Ba2Y2O5 (space group C2/m, monoclinic), I at an interstitial site (I_{i}) | r2SCAN | volume occupied by a single inserted I atom 86.4 Å3 | ΔM_tot of the cell on adding one I atom 1 Bohr magnetons